Within PET-OMat-S (machine-learned potential), wurtzite MgTe [P63mc] (+1% biaxial strain in the (0001) plane) is found to have a strain energy E_s of 1.324 meV/atom and a mean in-plane stress σ_∥ (positive = tensile) of 0.610 GPa. ScAl3O6 [No. 8] (+2.4% biaxial strain in the (100) plane) was studied in rigid-ion Morse (force field), where its strain energy E_s equals 10.05 meV/atom and its mean in-plane stress σ_∥ (positive = tensile) equals 6.610 GPa. TaV2MoO6 [No. 146] (+1% uniaxial strain along [0001]) was studied in CHGNet 0.3.0 (machine-learned potential) (remark: doubtful: it relaxed to a cell whose proportions differ from the given one's by over 8%), where its strain energy E_s equals 0.262 meV/atom and its uniaxial stress (+ tensile, − compressive) equals 0.678 GPa. Within DFT (PBEsol), W2MoCrN4 [No. 164] (-3% uniaxial strain along [0001]) (remark: doubtful) is found to have a strain energy E_s of 19.36 meV/atom and a uniaxial stress (+ tensile, − compressive) of -22.12 GPa. SnSi3C2Ge2 [Pmm2] (+0.8% biaxial strain in the (001) plane) was studied in MACE-MPA-0 (machine-learned potential) (remark: doubtful: it relaxed to a cell whose proportions differ from the given one's by over 8%), where its strain energy E_s equals 0.698 meV/atom and its mean in-plane stress σ_∥ (positive = tensile) equals 0.841 GPa. Within MACE-MPA-0 (machine-learned potential), rutile TiO2 [P42/mnm] (+4.5% uniaxial strain along [110]) is found to have a strain energy E_s of 21.97 meV/atom and a uniaxial stress (+ tensile, − compressive) of 13.75 GPa. A sheet of ordered InSe0.75S0.25 (+2% biaxial strain in its plane) was studied in PET-OMAD-S (machine-learned potential), where its strain energy E_s equals 5.585 meV/atom and its mean in-plane stress (σ_xx + σ_yy)/2 (negative in compression) equals 1.256 N/m. BaPt2S3 [No. 92] (+1.6% biaxial strain in the (001) plane, other dimensions held) was studied in DFT (PBE), where its strain energy E_s equals 4.569 meV/atom and its mean in-plane stress σ_∥ (positive = tensile) equals 1.994 GPa. Within MACE-MPA-0 (machine-learned potential), Ti4AlSi3 [No. 6] (-2.4% biaxial strain in the (010) plane) is found to have a strain energy E_s of 14.01 meV/atom and a mean in-plane stress σ_∥ (positive = tensile) of -6.433 GPa. 2H-Si0.5Ge0.5 (-0.75% uniaxial strain along [1-100]) was studied in PW91, where its strain energy E_s equals 0.597 meV/atom and its uniaxial stress (+ tensile, − compressive) equals -1.098 GPa. Within PBE+D3(BJ), ordered GaSe0.25S0.75 [No. 156] (-1.2% uniaxial strain along [1-100]) is found to have a strain energy E_s of 1.106 meV/atom and a uniaxial stress (+ tensile, − compressive) of -1.175 GPa. RuNiAl2 [Cmmm] (+2% uniaxial strain along [100]) was studied in PET-MAD-S 1.6 (machine-learned potential), where its strain energy E_s equals 4.000 meV/atom and its uniaxial stress (+ tensile, − compressive) equals 5.018 GPa. Within DFT (PBEsol), ordered InP0.25Sb0.75 [No. 8] (+2.4% biaxial strain in the (010) plane) is found to have a strain energy E_s of 10.29 meV/atom and a mean in-plane stress σ_∥ (positive = tensile) of 2.081 GPa. Mg2PbSn2S5 [I4/mmm] (-1% biaxial strain in the (001) plane) was studied in PET-OMat-S (machine-learned potential), where its strain energy E_s equals 1.947 meV/atom and its mean in-plane stress σ_∥ (positive = tensile) equals -1.387 GPa. Cs2AgGaCl6 [No. 164] (+2.4% uniaxial strain along [0001]) was studied in DFT (PBE), where its strain energy E_s equals 1.328 meV/atom and its uniaxial stress (+ tensile, − compressive) equals 0.695 GPa. Within DFT (PBEsol), Zr3N2O3 [No. 36] (-1% biaxial strain in the (100) plane) is found to have a strain energy E_s of 2.719 meV/atom and a mean in-plane stress σ_∥ (positive = tensile) of -2.908 GPa.